Calculated properties

CdPb2S3 [Imm2], P_S defect (4-fold site), 1 in 15 | DFT-PBEsol | substitution energy 1.92 eV
tetragonal Nb4N3, Re_Nb defect (5-fold site), 1 in 20 | DFT-HSE06 | substitution energy 2.86 eV
chalcopyrite copper gallium telluride, Pb_Ga defect, 1 in 8 | SOGGA11 | substitution energy 1.02 eV
Ti5MnIr6 [P2/m], V substituting for Ti (next to 8 Ir and 4 Ti), 1 in 10 | DFT-PBEsol (remark: not the ground state) | substitution energy 0.93 eV
La2Pt4Al3Si [C222], Cu substituting for Pt (site 3 of 3), 1 in 12 | DFT-PBEsol | substitution energy 1.80 eV
RhZr3Hf3Sb2 [P31m], Sc_Hf defect, 1 in 9 | PET-OMat-S (machine-learned potential) | substitution energy -0.13 eV
NiAs-type CuSn, Pt_Sn defect, 1 in 16 | AM05 (remark: doubtful: it includes the strain energy of another functional's geometry) | substitution energy 0.76 eV
InZn3Y4 [R-3m], Hg_In defect, 1 in 4 | BEEF-vdW (remark: doubtful: it includes the strain energy of another functional's geometry) | substitution energy 0.29 eV
Zr3GeO8 [I-42m], Co_Ge defect, 1 in 4 | GAM (remark: doubtful: it includes the strain energy of another functional's geometry) | substitution energy 4.18 eV
kotoite-type Mn3B2O6, N_O defect (site 2 of 2), 1 in 24 | DFT-PBEsol (remark: not the ground state) | substitution energy 2.81 eV
RhV [P4/mmm], Fe_V defect, 1 in 16 | DFT-r2SCAN (remark: doubtful: it includes the strain energy of another functional's geometry) | substitution energy 0.56 eV
osmium tetrachloride [Cmmm], Sb_Os defect, 1 in 6 | rVV10 | substitution energy -1.33 eV
hexagonal nickel nitride, Zn_Ni defect, 1 in 18 | DFT-HSE06 | substitution energy -0.15 eV
Rb2ScAgF6 [I4/mmm], Cl substituting for F, 1 in 18 | DFT-PBEsol | substitution energy 2.01 eV
MoW2Nb [F-43m], Re_W defect (next to 4 Mo and 4 W), 1 in 16 | PET-OMat-S (machine-learned potential) | substitution energy -0.17 eV
BiZnTi6 [P-6m2], Sb_Bi defect, 1 in 6 | DFT-HSE06 | substitution energy -1.29 eV
hexagonal magnesium diboride, Zn_Mg defect, 1 in 24 | DFT-r2SCAN | substitution energy 1.34 eV
Sn2Ge9Si [P3m1], Sb substituting for Ge (site 7 of 9), 1 in 36 | r2SCAN+rVV10 (remark: doubtful) | substitution energy 0.60 eV
Sn3TiS7Se [R3m], Al_Sn defect, 1 in 6 | DFT-PBEsol | substitution energy -0.83 eV
BC8 silicon, Ag_Si defect, 1 in 64 | DFT-r2SCAN (remark: doubtful) | substitution energy 1.58 eV
Al3In3As4Sb2 [Cm], Pb_In defect (next to 2 As and 2 Sb), 1 in 9 | DFT-PBEsol (remark: doubtful) | substitution energy 0.99 eV
CuSbSnS4 [Imma], P_Sb defect, 1 in 4 | DFT-PBEsol | substitution energy 0.52 eV
Zn2SeTe [P3m1], Bi_Te defect (site 4 of 4), 1 in 12 | DFT-PBEsol | substitution energy 1.84 eV
HfTi5N6 [P4/mmm], S substituting for N (site 3 of 4), 1 in 24 | MS-PBEl (remark: doubtful: it includes the strain energy of another functional's geometry) | substitution energy 2.52 eV